Computed values

triclinic Ag2Mo2O7
functional: r2SCAN meta-GGA
CBM effective mass: 2.60 m_e

Tl2PbZnF6 (R-3, #148)
functional: r2SCAN meta-GGA
CBM effective mass: 0.90 m_e

LiLuCl4 (P2/c, #13)
functional: r²SCAN+rVV10
CBM effective mass: 1.60 m_e

KAuCO3 (Ibca)
functional: r2SCAN meta-GGA
CBM effective mass: 1.90 m_e

Rb2AuI (R-3m, #166)
functional: r²SCAN+rVV10
CBM effective mass: 0.53 m_e

PbAlO(AsO4) (C2/c)
functional: r2SCAN meta-GGA
CBM effective mass: 1.10 m_e

Y2MoO6 (P42/mnm, #136)
functional: r2SCAN meta-GGA
CBM effective mass: 2.50 m_e

Cu2MnBr4 (I-42m, #121)
functional: r²SCAN+U+rVV10
CBM effective mass: 0.27 m_e